Within r²SCAN, ordered ZnGe0.5Si0.5Sb2 in I-4 is found to have a density of 5.334 g/cm³, a nearest-neighbor distance averaged over all atoms of 2.614 Å, an a-axis lattice constant of 6.091 Å, a cell parameter along the c axis of 12.06 Å and an avg. NN distance at the Sb site (4 neighbors) of 2.629 Å.
Within r²SCAN, LuLiSTe in R-3m is found to have a density of 5.894 g/cm³, a nearest-neighbor distance averaged over all atoms of 2.698 Å, an a-axis lattice constant of 4.434 Å, a cell parameter along the c axis of 33.92 Å and an avg. NN distance at the Lu site (4 neighbors) of 2.678 Å.